1. Cu2CdSiSe4 (space group I-42m): r2SCAN compression modulus 67 GPa
2. Ta2S (space group P4/nmm): r2SCAN+rVV10 compression modulus 105 GPa
3. KOH (space group P21/c): r2SCAN compression modulus 29 GPa
4. Rh2Pd6ZnIn7 (space group Fd-3m): r2SCAN+rVV10 compression modulus 152 GPa
5. FeSb8(BF4)7F36 (space group Pm): r2SCAN+rVV10 compression modulus 17 GPa
6. Co4Pt20BP3 (space group P4/mmm): r2SCAN compression modulus 240 GPa
7. Ti5Si4 (space group P41212): r2SCAN compression modulus 151 GPa
8. YFe11Ga (space group P4/nmm): r2SCAN compression modulus 120 GPa
9. RhTe (space group P-3m1): PBEsol compression modulus 48 GPa
10. MgCd4Be3Te8 (space group P-4): r2SCAN+rVV10 compression modulus 48 GPa
11. PdRuTe4 (space group P21/c): r2SCAN+rVV10 compression modulus 98 GPa
12. NiB48As8 (space group Cm): r2SCAN compression modulus 193 GPa